1T-Se2Ta by r²SCAN+D3(BJ) -> DOS within ~0.4 eV of EF 0.473 states/eV per atom
CaRh2Si2 (space group I4/mmm) by r2SCAN -> DOS within ~0.4 eV of EF 0.327 states/eV per atom